Compound	Case	Theory	Remark	¹¹⁵In C_Q [MHz]
amorphous InGaZnO4 quenched at 270 K/ps	In atom (bonded to 5 O at 2.01 to 2.17 Å), sample 2, generated by quenching, no defect introduced	HSE06 on r2SCAN geometries	such values missed their lab check, which had only other elements; a learned potential made the glass; the sign means little, as η is near 1	-193